Simulation summary

amorphous SiO2 with 4.1 Si-CH3 per nm², intact adsorbed 1,2,4-triazole, coverage 0.69 per nm² by r2SCAN on r2SCAN+rVV10 geometries (remark: one small patch, and a learned potential made the glass) => adsorption-induced vacuum level shift ΔE_vac (relative to the surface without adsorbate) 0.24 eV
a-InGaZnO4 (6.9 OH/nm²), reaction Ru(tmm)(CO)3 → Ru(tmm)(CO)2* + CO (Ru(tmm)(CO)3 = tricarbonyl(trimethylenemethane)ruthenium), lateral cell area 1.16 nm², under 10 Pa of gas by transition-state theory on HSE06-D3(BJ)//r2SCAN+rVV10 (remark: r2SCAN+rVV10 missed its lab check on sticking probabilities; one patch of a glass that a learned potential made; the slab has a lower form; with estimated vibrations) => Arrhenius activation energy for reaction from the adsorbed state (250 °C) 1.59 eV, log10 of the first-order rate constant for reaction of the adsorbed species, in s⁻¹, at 250 °C -2.7, log10 k_r (reverse reaction, k_r in s⁻¹) at 250 °C 8.2, log10 of the reactive uptake coefficient at 250 °C -12.3
sulfur substituting for selenium in a free-standing 2H Janus MoSSe single layer by rev-vdW-DF2 (remark: not checked against measurements) => formation energy when neutral (from α-S and solid Se) -0.47 eV
Cl in place of one Ir atom 3.8 Å below the Ir(100) surface by rev-vdW-DF2 (remark: the real surface reconstructs, unlike this one) => height of Cl relative to the top atomic plane of the clean surface -3.44 angstrom, Cl displacement from the ideal lattice site 0.52 angstrom, shortest Cl–Ir distance 2.41 angstrom, net Bader charge of Cl -0.27 e, maximum host-atom displacement Δr_max 0.10 angstrom